## a-SiO<sub>2</sub> slab with 4.1 surface OH per nm², reaction O-H* + AlEt3 → O-AlEt2* + C2H6 (AlEt3 = triethylaluminium), surface cell area 1.45 nm², p = 10 Pa
transition-state theory on ωB97M-V//r2SCAN+rVV10 results
remark: r2SCAN+rVV10 missed its lab check on sticking probabilities; one patch of a glass that a learned potential made; the slab has a lower form
Arrhenius activation energy of the reaction from the adsorbed state (250 °C): 0.24 eV
log10 of the rate constant of the reaction from the adsorbed state in s⁻¹ (250 °C): 11.1
log10 of the reverse rate constant in s⁻¹ (250 °C): -7.2
log10 of the reaction probability per collision (250 °C): 0.0

## β-phase Si<sub>3</sub>N<sub>4</sub> (0001) facet with areal densities [Cl] = 6.0 nm⁻² and [NH] = 6.0 nm⁻², reaction Mo(CO)6 → Mo(CO)5* + CO, surface cell area 1.50 nm², p = 10 Pa
transition-state theory on optB88-vdW//r2SCAN+rVV10 results
remark: r2SCAN+rVV10 missed its lab check on sticking probabilities
Arrhenius activation energy of the reaction from the adsorbed state (250 °C): 1.49 eV
log10 of the rate constant of the reaction from the adsorbed state in s⁻¹ (250 °C): -0.8
log10 of the reverse rate constant in s⁻¹ (250 °C): 8.3
log10 of the reaction probability per collision (250 °C): -13.9